At the r²SCAN level, LiAu2Si (space group Fm-3m) shows a calculated density of 11.79 g/cm^3, an average nearest-neighbor distance of 2.697 Å, an a-axis length of 6.229 Å and a mean distance between the gold site and the 8 closest atoms of 2.697 Å.
At the r²SCAN level, CuIrMo<sub>6</sub> (space group P4/mmm) shows a calculated density of 11.58 g/cm^3, an average nearest-neighbor distance of 2.743 Å, an a-axis length of 3.916 Å, a c-axis lattice parameter of 7.774 Å and a mean distance between the copper site and the 12 closest atoms of 2.746 Å.
At the GGA-PBEsol level, rock-salt GaAs shows a calculated density of 6.431 g/cm^3, an average nearest-neighbor distance of 2.653 Å, an a-axis length of 5.306 Å and a minimum nearest-neighbour distance for Ga of 2.653 Å. Measurements on GaAs (F-43m) find a density of 5.3161 g/cm³ (298 K, given as specific gravity).
According to GGA-PBEsol, Mg<sub>5</sub>Cd<sub>2</sub>Se<sub>7</sub> (space group R3m) has a calculated density of 3.992 g/cm^3, an average nearest-neighbor distance of 2.579 Å, an a-axis length of 4.232 Å, a c-axis lattice parameter of 72.34 Å and a mean distance between the selenium site and the 4 closest atoms of 2.589 Å.
At the HSE level, SnBa<sub>3</sub>S<sub>4</sub>O (space group R3m) shows a calculated density of 4.080 g/cm^3, an average nearest-neighbor distance of 2.503 Å, an a-axis length of 9.428 Å, a c-axis lattice parameter of 10.71 Å and a first-shell ⟨d⟩ at the Sn site of 1.972 Å.
At the GGA-PBEsol level, Al<sub>2</sub>GaInSb<sub>3</sub>As (space group Cm) shows a calculated density of 6.143 g/cm^3, an average nearest-neighbor distance of 2.732 Å, an a-axis length of 13.94 Å, a b of 3.870 Å, a c-axis lattice parameter of 6.951 Å and an angle between the a and c axes of the conventional cell of 101.9 °.
According to r²SCAN, Ca2HfZrP4 (space group P2/m) has a calculated density of 4.657 g/cm^3, an average nearest-neighbor distance of 2.712 Å, an a-axis length of 6.663 Å, a b of 3.845 Å, a c-axis lattice parameter of 6.959 Å and an angle between the a and c axes of the conventional cell of 108.6 °.
At the r²SCAN level, PbSc<sub>4</sub>Ge<sub>3</sub> (space group Cm) shows a calculated density of 6.085 g/cm^3, an average nearest-neighbor distance of 2.757 Å, an a-axis length of 8.174 Å, a b of 7.807 Å, a c-axis lattice parameter of 5.566 Å and an angle between the a and c axes of the conventional cell of 111.6 °.